| Crystal | Symmetry | System | Functional | Remark | Result |
|---|---|---|---|---|---|
| Al3Sc | Pm-3m | randomly placed Al atoms on Sc sites, 2.9 per 100 lattice sites, or 12% of the Sc sites, atoms at rest, averaged over directions | LDA + Kubo-Greenwood on PBEsol geometries | not checked against measurements | residual resistivity 31.3 μΩ cm; residual resistivity per defect concentration 11 μΩ cm per % of sites |
| an O vacancy with added N near the interface of amorphous Al2O3 on amorphous InGaZnO4 | - | 6.4 Å into the amorphous InGaZnO4 from interface 1 | HSE06 | one site in one model | net spin moment (charge state +3) 2 μB; length of the N atom's shortest bond, to O (charge state +3) 1.225 Å; intrinsic atomic orbital (IAO) charge of the N atom (charge state +3) -0.26 e; largest Hirshfeld spin of one atom, on N (charge state +3) 1.01 μB |